Computed values

Sc3HfAu4 [R-3m] by r2SCAN -> ⟨V_Bader⟩(Sc) 11.0 Å3, ⟨V_Bader⟩(Hf) 14.0 Å3, ⟨V_Bader⟩(Au) 27.1 Å3
K2MnBr4Cl2 [I4/mmm] by r²SCAN+U+rVV10 shifted to the HSE06 gap -> static index of refraction (electronic only) 2.24, ε_inf 5.03, index of refraction n for 589 nm light 3.06, Δn(λ → ∞) 0.263, double refraction for 589 nm light 0.868, direct absorption onset at α = 1 μm⁻¹ 1.42 eV
CaAcReO6 [P312] by r2SCAN -> calculated smallest direct gap 2.43 eV, calculated band gap including spin-orbit coupling 2.36 eV
La2Rh7 [R-3m] by r2SCAN -> elastic modulus c11 246 GPa, elastic modulus c12 137 GPa, elastic modulus c13 110 GPa, elastic modulus c33 277 GPa, elastic modulus c44 49.7 GPa, elastic modulus c14 10.5 GPa
Ca3Cu4Sn4 [Immm] by r2SCAN -> shortest Cu–Cu distance 2.54 angstrom, nearest-neighbour bond length d(Cu–Sn) 2.65 angstrom, nearest-neighbour bond length d(Ca–Sn) 3.12 angstrom
C12H15Cl2O4P [P2_1] by r²SCAN+rVV10 shifted to the HSE06 gap -> direct absorption onset at α = 1 μm⁻¹ 5.16 eV, calculated onset–gap separation (E_onset − E_gap) 0.03 eV, direct absorption onset at α = 10 μm⁻¹ 5.18 eV, α at 589 nm (direct transitions only) 0.00 per μm, ideal PCE at 0.5 μm absorber thickness (direct transitions only) 0.0 %
Ba2Zn5Sn [Cmcm] by r2SCAN -> spin contribution to the total magnetic moment with SOC 0.50 μB per formula unit
CuAgAu6 [P4/mmm] by r2SCAN -> shear modulus μ 23.1 GPa, modulus of elasticity 65.8 GPa, Poisson's coefficient ν 0.43, calculated density 16.7 g/cm3, bulk modulus 147 GPa, universal elastic anisotropy (A_U) 1.2